Calculated properties

r²SCAN+D3(BJ)-ATM run on InGa5Se5S in Cm, sheet, 1 layer (remark: doubtful) finished: E_vac − E_VBM = 6.04 eV
HSE06 run on Ba8AgAs5 in I-4 finished: computed largest energy gap near the Fermi level = 1.519 eV, computed energy gap between occupied and unoccupied states = 1.519 eV